DFT results

With r2SCAN meta-GGA, we obtain for the oxygen 1s core state in Ge₃SiO₈ [P3₂21] (reference: IrO2, in space group 136) a BE relative to the VBM of 528.90 eV, a core-level shift of -1.10 eV, an initial-state shift of -3.74 eV and a BE shift due to core-hole screening of 2.64 eV.
Calculations on the gallium 2p core state in luzonite-type InGa₃P₄ [P4̄3m] (reference: gallium, in space group 64) with r2SCAN meta-GGA yield a BE relative to the VBM of 1116.52 eV, a core-level shift of 0.12 eV, an initial-state shift of -0.54 eV and a BE shift due to core-hole screening of 0.67 eV.
With HSE06 hybrid DFT, we obtain for the aluminum 2p3/2 core state in Al₅C₃N [P6₃mc] a BE relative to the VBM of 72.60 eV.
With HSE06 hybrid DFT, we obtain for the cadmium 3d5/2 core state in Cu₂CdGeTe₄ [I4̄2m] a BE relative to the VBM of 402.65 eV.
With HSE06 hybrid DFT, we obtain for the selenium 3d5/2 core state in Zn₄Se₃S [R3m] a BE relative to the VBM of 52.60 eV.
With r2SCAN meta-GGA, we obtain for the oxygen 1s core state in orthorhombic aluminum molybdate (reference: IrO2, in space group 136) a BE relative to the VBM of 528.43 eV, a core-level shift of -1.57 eV, an initial-state shift of -3.36 eV and a BE shift due to core-hole screening of 1.79 eV.
Calculations on the tin 3d5/2 core state in chalcopyrite zinc tin antimonide with HSE06 hybrid DFT yield a BE relative to the VBM of 482.87 eV.
Calculations on the arsenic 3d core state in Ga₈As₇P [F4̄3m] (reference: arsenic, in space group 166) with r2SCAN meta-GGA yield a BE relative to the VBM of 40.46 eV, a core-level shift of -1.24 eV, an initial-state shift of -1.55 eV and a BE shift due to core-hole screening of 0.31 eV.
With r2SCAN meta-GGA, we obtain for the arsenic 3d core state in Ga₄Sb₃As [P4̄3m] (reference: arsenic, in space group 166) a BE relative to the VBM of 40.88 eV, a core-level shift of -0.82 eV, an initial-state shift of -0.93 eV and a BE shift due to core-hole screening of 0.11 eV.
With r2SCAN meta-GGA, we obtain for the hafnium 4f core state in HfTe₃O₈ [Ia3̄] (reference: hafnium, in space group 194) a BE relative to the VBM of 14.22 eV, a core-level shift of 0.02 eV, an initial-state shift of -1.96 eV and a BE shift due to core-hole screening of 1.97 eV.
Calculations on the Mo 3d core level of CaMoO4 [C2/m] (reference: molybdenum, in space group 229) with r2SCAN meta-GGA yield a BE relative to the VBM of 229.68 eV, a core-level shift of 1.78 eV, an initial-state shift of -0.64 eV and a BE shift due to core-hole screening of 2.42 eV.
With HSE06 hybrid DFT, we obtain for the mercury 4f7/2 core state in Rb₂Hg₃Te₄ [Pbcn] a BE relative to the VBM of 98.48 eV.